DFT results

Within r2SCAN+rVV10, an YPd$_3$(110)/ZnSiAs$_2$(101) junction is found to have a shortest nearest-neighbour distance across the interface of 2.36 Å and an interfacial dipole energy of -0.673 eV.
a PdSi(101)/GaAs(110) junction was studied in r2SCAN+rVV10, where its shortest nearest-neighbour distance across the interface equals 2.47 Å and its interfacial dipole energy equals 0.0527 eV.
Within r2SCAN+rVV10, an Al(111)/As$_2$O$_5$(101) junction is found to have a shortest nearest-neighbour distance across the interface of 1.76 Å and an interfacial dipole energy of -1.38 eV.
a TiSe(10$\bar{1}$0)/Bi$_2$O$_2$Te(112) junction was studied in r2SCAN+rVV10, where its shortest nearest-neighbour distance across the interface equals 2.81 Å and its interfacial dipole energy equals -0.237 eV.
Within r2SCAN+rVV10, Fd-3m LaNi2(110) on R-3m KNdS2(10-14) is found to have a shortest nearest-neighbour distance across the interface of 2.16 Å and an interfacial dipole energy of 0.160 eV.
a Mg$_2$Sn(111)/trigonal SiO$_2$(10$\bar{1}$0) junction, fit 2 was studied in r2SCAN+rVV10, where its shortest nearest-neighbour distance across the interface equals 1.89 Å.
Within r2SCAN+rVV10, Pnma SrNbO3(101) on Pm-3m UO3(100), fit 3 is found to have a shortest nearest-neighbour distance across the interface of 2.41 Å and an interfacial dipole energy of -3.58 eV.
Within r2SCAN+rVV10, Ia-3d Y3Al5O12(100) on I-42d CuAlTe2(001) is found to have a shortest nearest-neighbour distance across the interface of 1.69 Å.